Computed values

| Compound | Space group | Functional | Lowest plasma energy ħω_p over all polarisations [eV] | Plasma frequency anisotropy ωp,mid/ωp,max along the principal axes | α_sol (flat surface) [%] | Daylight transmittance at a film thickness of 10 nm [%] | −ε1/ε2 at 633 nm | Reflectance at 633 nm [%] |
|---|---|---|---|---|---|---|---|---|
| monoclinic YBa₅O₆ | C2/m, no. 12 | r²SCAN | 2.09 | 0.77 | 70 | 97 | 0.00 | 2 |